DFT results

NH3_ad + Cl_ad → NH2_ad + HCl_ad on TaN(10-11) (ε phase, N-terminated) by harmonic transition-state theory on optB88-vdW//rev-vdW-DF2 (remark: the same calculation in rev-vdW-DF2 missed its lab check on barriers; freeing the products takes more than this barrier; only an estimate, as no saddle converged; a reactant or product has no intact minimum) -> log10 k_fwd (s⁻¹ per site, unit coverages) at 200 °C -5.8, log10 k_fwd (s⁻¹ per site, unit coverages) at 300 °C -2.4, log10 k_fwd (s⁻¹ per site, unit coverages) at 400 °C 0.1
a-InGaZnO4 at a low density of 5.24 g/cm³, O atom (of a hydroxyl; neighbours Zn at 1.97 Å (which has 4 O), In at 2.16 Å (3 O), In at 2.55 Å (6 O); H at 0.968 Å; 0.97 Å from the defect) at interstitial H (charge -1; as a hydroxyl; nearest metals Zn at 2.4 Å, In at 2.6 Å, In at 3.0 Å, Ga at 3.2 Å and Ga at 3.2 Å) by LAK on r²SCAN geometries (remark: such values missed their lab check; a learned potential made the glass; metals trap two of the electrons, and in HSE06 such forms are almost never as stable as charge +1; includes a lasting rearrangement of the glass) -> ¹⁷O quadrupolar coupling constant C_Q -7.09 MHz, asymmetry parameter η of the electric field gradient tensor 0.38
hexagonal ScCd3 [No. 194], cell and coordinates from the r²SCAN meta-GGA by HSE06 + Boltzmann transport with a constant relaxation time (remark: the same calculation in r2SCAN missed its lab check on Hall coefficients for a constant mean free path; the mean Hall coefficient's sign depends on the scattering that is assumed) -> initial slope dρ_H/dB of the ordinary Hall resistivity for B ∥ a at 295 K (negative if electron-like) -1.04 ×10⁻¹⁰ m³/C, ordinary weak-field Hall coefficient at 295 K with the field along the c axis (negative for electron-like carriers) 0.469 ×10⁻¹⁰ m³/C, directional mean of the ordinary Hall coefficient for ω_cτ ≪ 1 at 295 K (R_H < 0 for electrons) -0.538 ×10⁻¹⁰ m³/C
WO3 [P21/c], interstitial Mg by HSE06 (remark: a lower state may be missing; a further charge may be stable; this method missed its lab check) -> highest stable defect charge state 2 e, q_min (lowest stable charge state) 0.00 e
(N2)_i in a-InZnO (In:Zn = 2:1), relative to N2 gas with E_F at the conduction band minimum, for a void-adjacent site whose q = 0 configuration is N2 bound end-on to In at 2.61 Å, distal N not metal-bound by r2SCAN (remark: a learned potential made the glass; not checked against measurements; without dispersion; one site in one model) -> E_f (q = 0) 1.25 eV
In2O3 in the amorphous state, In atom (bonded to 4 O; to 5 O without the defect; 2.72 Å from the defect) at interstitial H (charge -1; as H on metal; nearest metals In at 1.9 Å, In at 1.9 Å, In at 2.7 Å, In at 2.7 Å and In at 3.4 Å) by r2SCAN (remark: not checked against measurements; a learned potential made the glass; usually not the lowest form at this charge; includes a lasting rearrangement of the glass; without the cell's charged background, about 0.2 eV higher per unit of positive charge; with the core hole its sign may differ) -> initial-state In 1s binding energy relative to the average for indium in the defect-free film 0.30 eV, initial-state In 1s core-level binding energy shift relative to the same atom in the defect-free structure 0.20 eV
hydrogenated amorphous silicon nitride (SiN:H) with 20% H (modelled as Si44N62H26), one Ar atom, at one cell's bottleneck, in a ring of 9 Si and 9 N atoms, centred 1.69 Å from the nearest atom of the undisturbed glass, closest contact Ar to H 2.23 Å by r²SCAN+rVV10 (remark: the glass is a bond-switching model) -> jump distance 5.1 Å, largest net atomic displacement in the glass network on barrier crossing 1.0 Å, single-hop migration barrier from the shallower site (coarser settings) 0.68 eV, hopping barrier for that one jump from its deeper minimum, using coarser settings 1.91 eV
gaseous Mo(NtBu)Cl2, name: (tert-butylimido)dichloromolybdenum by binary-encounter-Bethe (BEB) theory on Hartree-Fock orbitals with an ωB97M-V threshold (remark: not checked against measurements; Hartree-Fock's electronic state may differ from DFT's) -> total electron-impact ionization cross section at 10 eV 0.146 Å², total electron-impact ionization cross section at 12 eV 0.462 Å², total electron-impact ionization cross section at 15 eV 2.42 Å², total electron-impact ionization cross section at 20 eV 7.37 Å², total electron-impact ionization cross section at 30 eV 14.5 Å², total electron-impact ionization cross section at 50 eV 20.5 Å²
an isolated pair of neutral Si and Ag atoms, lowest electronic state found, classical scattering by the repulsive part of the potential, by centre-of-mass energy by scalar-relativistic MP2 (remark: not checked against measurements; less sure, as one determinant describes the pair poorly) -> momentum-transfer cross section at 300 eV 2.30 Å², momentum-transfer cross section at 1000 eV 1.17 Å², momentum-transfer cross section at 3000 eV 0.560 Å²
C atom in an interstitial site of the asymmetric 64° (8 -9 1 12)/(3 2 -5 -18) GB in hcp Ru, position 89 in the MLIP stability order of 106 sites (most stable = 1), coverage of 0.8 solute atoms per nm² by r2SCAN -> min. C-Ru interatomic distance, d_min 1.84 Å, Bader charge q_B of the C impurity -0.68 e, volume of the Voronoi polyhedron around the C solute 9.7 Å³
the reaction TaCp(CO)* → Ta(CO)* + (Cp)* on Si-terminated TaSi2(10-12) by harmonic transition-state theory on r²SCAN+rVV10//rev-vdW-DF2 (remark: the same calculation in rev-vdW-DF2 missed its lab check on barriers; the surface itself rearranges; the barrier may be too low, as DFT didn't follow the whole path; a much lower path may exist; DFT didn't follow the whole path) -> log10 of the forward rate coefficient in s⁻¹ at 200 °C -25.7, log10 of the forward rate coefficient in s⁻¹ at 300 °C -18.9, log10 of the forward rate coefficient in s⁻¹ at 400 °C -14.0, lg(k_rev/s⁻¹) at 300 °C, site-normalised, unit coverages -6.6
4H-SiC (P63mc) with As on 2.78% of the Si sites (1.3×10²¹ cm⁻³), periodic array of neutral dopants, site beside 4 C (quasi-cubic), at the undoped r2SCAN lattice, site symmetry 3m, no spin-orbit coupling by r2SCAN (remark: not checked against measurements; another form is close in energy, and other methods may prefer it) -> number of free electrons per dopant atom 1
*BHOC(CF3)(CHC(CF3)(O)) dissociation to *hfac + *BH on Ir(211), hfac: hexafluoroacetylacetonate by optB88-vdW//rev-vdW-DF2 (remark: not checked against measurements) -> reaction energy with each species adsorbed separately -0.17 eV
hydroxylated monoclinic HfO2(-111), with 2.3 terminal OH and 2.3 bridging OH per nm², C atom (bonded to H and 2 C; one of 3 alike) of intact adsorbed pyridine, coverage 0.76 per nm² by r²SCAN ΔSCF on r²SCAN+rVV10 geometries (remark: not checked against measurements) -> core-level C 1s binding-energy shift (relative to C bonded to H and 2 C in gaseous pyridine, 1.39 and 1.39 Å from its heavy neighbours) 0.08 eV, initial-state part of the C 1s shift (relative to C bonded to H and 2 C in gaseous pyridine, 1.39 and 1.39 Å from its heavy neighbours) 1.16 eV, final-state (screening) part of the C 1s shift (relative to C bonded to H and 2 C in gaseous pyridine, 1.39 and 1.39 Å from its heavy neighbours) -1.08 eV
the gas-phase dissociation InBr3(OMe2) → InBr3 + Me2O by B2GP-PLYP-D3(BJ)//ωB97X-D3(BJ) (remark: not checked against measurements) -> bond dissociation energy (BDE) at 0 K 1.00 eV
argutite (germanium dioxide), sulfur-for-oxygen substitution, N_defect = 1E+20 cm-3, zero defect charge by PBEsol (partly with r²SCAN force constants) + T-matrix and Boltzmann transport (remark: the same calculation in r2SCAN missed its lab check) -> defect contribution to the mean phonon scattering rate at 1.5 THz 0.46 ns⁻¹, defect contribution to the mean phonon scattering rate at 2 THz 1.6 ns⁻¹, defect contribution to the mean phonon scattering rate at 3 THz 14 ns⁻¹, defect contribution to the mean phonon scattering rate at 4 THz 76 ns⁻¹, defect contribution to the mean phonon scattering rate at 6 THz 74 ns⁻¹, defect contribution to the mean phonon scattering rate at 8 THz 62 ns⁻¹